r2SCAN+rVV10 gives perovskite SrTiO3 with 1 Sc for Ti and 1 F for O in 8 formula units (lowest arrangement found, stress-free, space group Cm, pseudocubic axes a ≤ b ≤ c) (remark: not checked against measurements; omits the quantum motion that keeps real SrTiO3 non-polar; includes local shifts around the defects) an avg. Ti polar shift ∥ a of 0.029 Å, an average polar displacement of Ti along b of 0.029 Å and a c component of the average Ti polar displacement of 0.088 Å. DFT (LDA) gives perovskite-type SrTiO₃ in which calcium replaces 2 of the strontium atoms in 8 formula units (zero-stress SQS, single configuration, sp. gr. Pmm2, pseudocubic c ≥ b ≥ a) (remark: not checked against measurements; the perovskite cell's tilts and polarity may come from its cation order; omits the quantum motion that keeps real SrTiO3 non-polar; includes local shifts around the defects) an avg. Ti polar shift ∥ a of 0.000 Å, an average polar displacement of Ti along b of 0.000 Å and a c component of the average Ti polar displacement of 0.076 Å. DFT-PBEsol gives a rutile TiO₂ supercell (8 formula units) containing 1 interstitial H plus 1 Al substituting for Ti (lowest-energy ordering identified, epitaxial (110) film strained biaxially by -2%, P1, parent rutile axes with a ≤ b) (remark: not checked against measurements; undoped rutile TiO2 comes out much too soft; includes local shifts around the defects) an avg. Ti polar shift ∥ a of 0.055 Å, an average polar displacement of Ti along b of 0.045 Å and a c component of the average Ti polar displacement of 0.045 Å. DFT-PBEsol predicts that perovskite SrTiO3 with 2 La for Sr and 2 Sc for Ti in 8 formula units (one quasi-random cell, stress-free, space group Cc, pseudocubic axes a ≤ b ≤ c) (remark: not checked against measurements; its symmetry isn't settled; omits the quantum motion that keeps real SrTiO3 non-polar; includes local shifts around the defects) has an avg. Ti polar shift ∥ a of 0.061 Å, an average polar displacement of Ti along b of 0.061 Å and a c component of the average Ti polar displacement of 0.094 Å. r2SCAN+rVV10 gives rutile-phase TiO₂ with 1 substitutional Zr on the Ti sublattice per 8-formula-unit supercell ((110) film at -2% biaxial strain, space group Imm2, the ideal rutile cell's axes a ≤ b) (remark: not checked against measurements; for one orientation of the dopants; undoped rutile TiO2 comes out much too soft; includes local shifts around the defects) an avg. Ti polar shift ∥ a of 0.018 Å, an average polar displacement of Ti along b of 0.018 Å, a c component of the average Ti polar displacement of 0.000 Å and a polarization P from ionic displacements and formal charges of 0.7 μC/cm2. DFT (LDA) predicts that a coherent, periodic (111) multilayer of perovskite-phase SrTiO₃ and BaTiO₃ (R3m structure, 1/1 cation layers per period, no external stress, a ≤ b ≤ c in pseudocubic notation) (remark: not checked against measurements; omits the quantum motion that keeps real SrTiO3 non-polar) has an avg. Ti polar shift ∥ a of 0.050 Å, an average polar displacement of Ti along b of 0.050 Å and a c component of the average Ti polar displacement of 0.050 Å. r2SCAN+rVV10 gives rutile TiO2 ((110) film strained 50% of the way to the lattice of RuO2, space group Cmm2, the ideal rutile cell's axes a ≤ b) (remark: not checked against measurements; functionals disagree on how polar it is; undoped rutile TiO2 comes out much too soft) an avg. Ti polar shift ∥ a of 0.000 Å, an average polar displacement of Ti along b of 0.000 Å and a c component of the average Ti polar displacement of 0.062 Å. DFT-PBEsol gives TiO₂:Y (rutile, 2 Y_Ti + 1 V_O in 16 f.u.) (most stable ordering identified (P1), optimized at zero stress, undistorted rutile axes labeled so that a ≤ b) (remark: not checked against measurements; the rutile cell is partly reconstructed; the rutile cell can't hold a distortion that may lower it; undoped rutile TiO2 comes out much too soft; includes local shifts around the defects) an avg. Ti polar shift ∥ a of 0.056 Å, an average polar displacement of Ti along b of 0.049 Å and a c component of the average Ti polar displacement of 0.032 Å. DFT-PBEsol gives perovskite SrTiO3 with 6 Hf for Ti in 8 formula units (one quasi-random cell, stress-free, space group P21, pseudocubic axes a ≤ b ≤ c) (remark: not checked against measurements; omits the quantum motion that keeps real SrTiO3 non-polar; includes local shifts around the defects) an avg. Ti polar shift ∥ a of 0.000 Å, an average polar displacement of Ti along b of 0.000 Å and a c component of the average Ti polar displacement of 0.134 Å. DFT-PBEsol predicts that TiO₂:Al (rutile, 2 Al_Ti + 1 V_O in 16 f.u.) ((101) film, biaxial strain ε = -1%, minimum-energy configuration among those sampled, P1, ideal rutile coordinate system) (remark: not checked against measurements; the rutile cell can't hold a distortion that may lower it; for one orientation of the dopants; undoped rutile TiO2 comes out much too soft; includes local shifts around the defects) has an avg. Ti polar shift ∥ a of 0.036 Å, an average polar displacement of Ti along b of 0.035 Å and a c component of the average Ti polar displacement of 0.011 Å. DFT-PBEsol predicts that perovskite-type SrTiO₃ in which barium replaces 2 of the strontium atoms in 8 formula units (single SQS, zero stress, space group Cm, pseudocubic a ≤ b ≤ c) (remark: not checked against measurements; omits the quantum motion that keeps real SrTiO3 non-polar; includes local shifts around the defects) has an avg. Ti polar shift ∥ a of 0.042 Å, an average polar displacement of Ti along b of 0.071 Å and a c component of the average Ti polar displacement of 0.071 Å. DFT-PBEsol gives TiO₂:Y,F (rutile, 1 Y_Ti + 1 F_O in 16 f.u.) (lowest-energy configuration found, relaxed to zero stress, space group Cm, parent rutile axes with a ≤ b) (remark: not checked against measurements; the rutile cell can't hold a distortion that may lower it; functionals disagree on how polar it is; undoped rutile TiO2 comes out much too soft; includes local shifts around the defects) an avg. Ti polar shift ∥ a of 0.011 Å, an average polar displacement of Ti along b of 0.011 Å and a c component of the average Ti polar displacement of 0.054 Å. DFT (LDA) predicts that La/Ga co-doped CaTiO₃ perovskite (1 La replacing Ca and 1 Ga replacing Ti per 8 f.u.) (single stress-free SQS cell, P1, axes apc ≤ bpc ≤ cpc) (remark: not checked against measurements; includes local shifts around the defects) has an avg. Ti polar shift ∥ a of 0.003 Å, an average polar displacement of Ti along b of 0.010 Å and a c component of the average Ti polar displacement of 0.004 Å. r2SCAN+rVV10 gives La/P co-substituted rutile TiO₂ (1 La and 1 P per 8 f.u., each replacing one Ti) (most stable ordering identified (P1), optimized at zero stress, undistorted rutile axes labeled so that a ≤ b) (remark: not checked against measurements; the rutile cell is partly reconstructed; undoped rutile TiO2 comes out much too soft; includes local shifts around the defects) an avg. Ti polar shift ∥ a of 0.026 Å, an average polar displacement of Ti along b of 0.059 Å, a c component of the average Ti polar displacement of 0.077 Å and a polarization P from ionic displacements and formal charges of 49.6 μC/cm2. DFT (LDA) predicts that anatase TiO2 with 1 Ca for Ti and 1 O vacancy in 8 formula units (lowest arrangement found, stress-free, space group Cm, the ideal anatase cell's axes a ≤ b) (remark: not checked against measurements; the anatase cell is probably only metastable; includes local shifts around the defects) has an avg. Ti polar shift ∥ a of 0.000 Å, an average polar displacement of Ti along b of 0.029 Å and a c component of the average Ti polar displacement of 0.008 Å. r2SCAN+rVV10 gives perovskite-type SrTiO₃ in which barium replaces 3 of the strontium atoms in 4 formula units (lowest arrangement found, (111) film at -2% biaxial strain, space group Pm, pseudocubic axes a ≤ b ≤ c) (remark: not checked against measurements; functionals disagree on how polar it is; for one orientation of the dopants; omits the quantum motion that keeps real SrTiO3 non-polar; includes local shifts around the defects) an avg. Ti polar shift ∥ a of 0.069 Å, an average polar displacement of Ti along b of 0.072 Å and a c component of the average Ti polar displacement of 0.072 Å.